Simulation summary

MgTa3Ru4 (I4/mmm) was studied in r2SCAN meta-GGA, where its N(EF) with SOC equals 0.44 per eV per atom and its cohesion energy calculated with SO coupling equals 6.58 eV atom⁻¹.